Calculated properties

formula, space group, system, functional, remark, result
surface-hydroxylated m-ZrO₂(001) (7.5 OH_br/nm²), -, "reacted acetylacetone (enol) (split into C5H7O2 (on Zr) and H (on O)), coverage 0.93 per nm²", r2SCAN on r2SCAN+rVV10 geometries, other products may be lower, adsorbate-induced VL shift vs. the surface before adsorption -0.51 eV
amorphous In-Zn oxide (In:Zn = 1:2), -, "Zn atom (with a share of the trapped electrons; neighbours O at 2.03, 2.09 and 2.11 Å; nearest metal Zn at 2.42 Å; 4.84 Å from the defect) at an O vacancy holding one H (charge -1; as H on metal; the missing O was bonded to 3 In and 2 Zn; nearest metals In at 1.8 Å, Zn at 2.1 Å, In at 2.3 Å, In at 2.8 Å and Zn at 2.9 Å)", r2SCAN meta-GGA, "such values missed their lab check; a learned potential made the glass; it may ionize in a larger cell; metals trap two of the electrons, and in HSE06 such forms are almost never as stable as charge +1", C_Q(⁶⁷Zn) 16.2 MHz; ηQ 0.65
gas-phase reaction SiBr₄ + PH₃ → PH₂SiBr₃ + HBr, -, -, ωB97X-D3(BJ), -, 298 K reaction entropy at 1 bar 17.5 J/(mol K); reaction zero-point energy change ΔE_ZPE -2.2 kJ mol⁻¹
wurtzite GaN, P63mc, "interstitial Pt, charge +3, spin 1/2, about C1 symmetry, nucleus: Ga with 4 N at 1.93 to 1.98 Å, 4.32 Å from the atom with the most spin", PBEsol on HSE06 geometries, this charge is never the stable one, ⁶⁹Ga quadrupole coupling constant 21.5 MHz; integrated spin magnetization in the atom's Voronoi volume 0.029 electrons
bare β-Ga2O3(010), -, "C atom (in C6H18HfN3; bonded to 3 H and N; 2.0 Å above the adsorbate-free surface's top heavy atom; one of 5 alike) of the adsorbed product of the step Hf(NMe2)4 → Hf(NMe2)3* + NMe2*, coverage 0.73 per nm²", r2SCAN ΔSCF on r2SCAN+rVV10 geometries, "its lab check passed, but had no case like this; the surface is metastable, as it has a lower form; the product may have lower forms", "C 1s core ionization energy (relative to the vacuum level of the surface with no adsorbate, calibrated using one experimental peak) 291.53 eV"
wurtzite AlN, P63mc, "Hf on Al's site next to a vacancy of N, net spin 0 μB at charge +2 and 1 μB at charge +1", r2SCAN meta-GGA, "the pair isn't bound at some charges; from an extrapolated curve; such barriers missed their lab check, and real ones can be far lower", "ΔEb for electron capture, q = +2 (classical, from potential energy curves along the configuration coordinate) 1.28 eV"
"aqueous reaction Si(NH₂)₂(OH)-NHSiH₃ + HF₂⁻ (Si–N scission, SiN_x cluster model)", -, "4 further explicit waters, etchant at 1 mol/L, associative path", ωB97M-V/C-PCM//B3LYP-D4, "this method missed its lab check; in ωB97M-V/SMD it lies below a neighboring minimum, so is no barrier from that side", ΔG‡ for H transfer via TS3 measured from the separated reactants at 25 °C 38.1 kJ mol⁻¹; G(TS4) − G(separated reactants) for Si-N cleavage at 25 °C 12.0 kJ mol⁻¹
α-cristobalite SiO₂(101) slab bearing 4.9 single silanols (≡Si-OH) per square nanometer of surface, -, "band of the O-H stretch of OH bonded to Hf (the highest in wavenumber of 3 such; one mode per cell) at the reacting site after the step O-Hf(C5H5)(OH)2* + H2O → O-Hf(OH)3* + CpH (earlier: HfCp(NMe2)3 binds at O-H and loses NMe2 as HNMe2, then H2O replaces the grafted group's NMe2 with OH, releasing HNMe2 (twice)), 1.6 nm² cell", DFT (PBEsol), not checked against measurements; the product may have lower forms, IR intensity per cell with the field normal to the surface 54 km/mol
sapphire (Al₂O₃), -, "Ta interstitial, charge -1, spin 1, about C1 symmetry, nucleus: Al with 4 O at 1.81 to 1.91 Å, 2.34 Å from the atom with the most spin", HSE06 hybrid DFT, this charge is never the stable one; the ground state is unsure; the isotropic part lacks core polarization, ²⁷Al principal hyperfine constant Aii (smallest in magnitude) -29.5 MHz; aluminum-27 A-tensor principal value ranked second by magnitude -31.6 MHz; principal ²⁷Al hyperfine coupling of largest magnitude -34.2 MHz
polar orthorhombic (Pca21) Hf0.5Zr0.5O2 with Ba on 3.12% of the cation sites and Ta on 6.25% of the cation sites, -, "stress-free, one quasi-random Zr15Hf14Ta2BaO64 cell, uniform polarization reversal with oxygen crossing the cation planes, through Pbcm", DFT-LDA, the same calculation in r2SCAN+rVV10 missed its lab check; real films switch at far lower fields, "intrinsic coercive field for forward switching, from the steepest slope of the energy path 16.9 MV/cm; intrinsic Ec from the steepest slope of the path (backward) 17.0 MV/cm"
"aminated monoclinic HfO2(001), with 3.8 bridging NH2 and 3.8 bridging OH per nm², then modified (added HCl: 5.7 per nm²)", -, "recoil ejection of Cl from the surface, kick along the outward normal to the Cl atom, which has no covalent bonds to the surface and lies 0.08 Å below the highest atom, 1.06 nm² cell at 0 K", r2SCAN molecular dynamics, "not checked against measurements; may be off, as the trajectory didn't conserve energy well", "residual outward E_trans of escaped ClH(NH₃) (est., E_recoil = 1.248 eV) 0.07 eV"
"Ir(111)-(2×2)-O (θ = 1/4, fcc sites)", -, "C atom (bonded to H, 2 C and Ir; C-C 1.45 to 1.53 Å, C-Ir 2.17 Å) of intact adsorbed (1,3-cyclohexadiene)(methylcyclopentadienyl)iridium, coverage 0.98 per nm²", PBEsol ΔSCF on r2SCAN+rVV10 geometries, "not checked against measurements; partly dissociated, with a bond stretched by over 18%; a bond of the surface opens", "core-level C 1s binding-energy shift (relative to C bonded to H, 2 C and Ir in gaseous Ir(MeCp)(chd), 1.44, 1.44 and 2.18 Å from its heavy neighbours, after adding the adsorbate-free surface's work function) -0.69 eV"
InAs, -, "Gd on the In site, neutral, 1e20 defects/cm³", HSE06 (partly with r2SCAN force constants) + T-matrix and Boltzmann transport, the same calculation in r2SCAN missed its lab check, average phonon-defect scattering rate at 0.5 THz due to the mass difference only 0.0083 ns⁻¹; average phonon-defect scattering rate at 1 THz due to the mass difference only 0.27 ns⁻¹; average phonon-defect scattering rate at 1.5 THz due to the mass difference only 6.5 ns⁻¹; average phonon-defect scattering rate at 2 THz due to the mass difference only 4.6 ns⁻¹
inward diffusion of F at the Si-terminated ZrSi2(021) surface, -, "axes c < a < b, the most weakly bound atom of an adsorbed layer of 9.8 F atoms/nm² (6 per cell), with the others left on the surface, from its most stable site up to 2.58 Å deep to that 2.58 to 5.16 Å deep", BEEF-vdW on rescaled rev-vdW-DF2 geometries, "not checked against measurements; metastable, as a structure with a displaced host atom lies lower; the saddle leads to a state with another adatom moved", overall activation energy (no ZPE) 0.70 eV
O-site F dopant in a-InGaZnO₄ (3 K/ps quench), -, "at an O site originally bonded to Ga at 1.89 Å, Ga at 1.89 Å, Ga at 1.92 Å", r2SCAN meta-GGA, a learned potential made the glass; not checked against measurements; one site in one model; includes a lasting rearrangement of the glass, "Fermi level, counted upwards from the conduction band minimum, at which the ion takes two electrons and parts into a neutral O vacancy and a distant ion (charge +1) 1.07 eV"
"Si(110), with one H on each top Si atom, then modified (added HCl: 1.6 per nm²)", -, "recoil ejection of H from the surface, kick along the outward normal to the H atom, which has 1 H-Si bond to the surface and lies 1.12 Å below the highest atom, 1.25 nm² cell at 0 K", r2SCAN+rVV10 on r2SCAN geometries, the same calculation in r2SCAN missed its lab check on differences between elements' cohesive energies, energy cost of removing a neutral hydrogen atom with all atomic positions fixed 3.71 eV
the reaction Rh(acac)(cod)* → Rh(cod)* + acac* on Rh(211), -, "acac: acetylacetonate, cod: 1,5-cyclooctadiene", r2SCAN+rVV10//rev-vdW-DF2, this method puts whole depositions too far uphill; the slab's lower magnetic state isn't used, ΔEr (each adsorbed species calculated separately) -0.70 eV
bare molybdenum (110) substrate, -, "band of the symmetric Mo-C stretch of CH2 bonded to three Mo (mixed with the rock of CH2 bonded to three Mo; 2 modes per cell) at the reacting site after the step Me* → CH2* + H* (earlier: Me is adsorbed alone), 1.1 nm² cell", DFT (PBEsol), not checked against measurements; the product may have lower forms, IR intensity per cell with the field normal to the surface 1.0 km/mol
"GaAs(110) surface, no adsorbates or surface termination groups", -, "reaction H2S → SH* + H* (dissociative adsorption), 1.35 nm² cell", HSE06-D3(BJ)//r2SCAN+rVV10, r2SCAN+rVV10 missed its lab check on barriers, Ea (relative to the adsorbed state) 1.05 eV; ΔE‡ measured from the infinitely separated reactants 0.09 eV; barrier for the reverse reaction 1.14 eV
SiC, P63mc, "(10-14) surface, 4H polytype, 16.5 Å slab, relaxed in the 1×1 cell, cut between atomic planes 0.16 Å apart, with Si outermost on one side and C on the other, on the side cut with Si outermost, for the C atom 0.95 Å below the outermost atom", r2SCAN meta-GGA, may depend on the slab's thickness, vertical shift from the bulk lattice site (positive towards the vacuum) 0.08 Å; lateral displacement relative to the bulk-terminated position 0.20 Å; Bader charge -2.67 e; closest C-Si contact 1.889 Å; atomic moment μat 0.05 Bohr magnetons
aqueous reaction of HF with Si(NH₂)₂(OH)–NHSiH₃ (a molecular model of silicon nitride) to cleave the Si–N linkage, -, "no further explicit waters, etchant at 1 mol/L, associative path", DLPNO-CCSD(T)/CBS//B3LYP-D4 plus ωB97M-V/SMD solvation, this method missed its lab check, ΔGPC relative to isolated reactants (T = 25 °C) -61.3 kJ mol⁻¹
amorphous In-Ga oxide (In:Ga = 1:1), -, "In atom (bonded to 6 O at 2.07 to 2.33 Å), defect-free, quenched sample 7", r2SCAN with semicore states, "such values missed their lab check, which had only other elements; a learned potential made the glass", QCC C_Q for In-115 148 MHz
RuCl₂(CO)₃* + Al* → RuCl(CO)₃* + AlCl* on Ru(0001) predosed to 13.2 Al per nm², -, 1.59 nm² cell, optB88-vdW//rev-vdW-DF2, "the same calculation in rev-vdW-DF2 missed its lab check on clean surfaces' barriers; the surface itself rearranges; the search may have missed a lower arrangement of the layer; only an estimate, as no saddle converged; the clean surface's cell may differ in width", "transition-state energy relative to that on the clean surface, both referenced to the gas phase 1.14 eV"
excess oxygen atom in a-Ti₄₇N₃₃O₂₀, -, "in one cell, at the most stable site, with nearby atoms Ti 1.97, Ti 1.98, Ti 2.08, Ti 2.19 Å away, without zero-point energy", r2SCAN meta-GGA, "not checked against measurements; the glass itself settled at a site, which makes this unsure; a most stable site has a host atom moved to another place, and a lower one may have been missed; a learned potential made the glass", "solution energy E_sol at the lowest-energy site (per atom, referenced to triplet O₂ gas) -5.35 eV"